Simulation summary

[r2SCAN+rVV10] (101)-oriented alpha-cristobalite SiO2 with 4.9 Q3 Si-OH surface sites per nm², band of the bend of OH bonded to Si (mixed with the Si-O stretch of OH bonded to Si; motion of the slab's own bonds; one mode per cell) at the reacting site before the step O-H* + Ir(EtCp)(cod) → O-Ir(cod)* + EtCpH (cod = 1,5-cyclooctadiene), cell covering 1.6 square nanometres (remark: such values missed their lab check in r2SCAN+rVV10): wave number (harmonic) = 983 cm⁻¹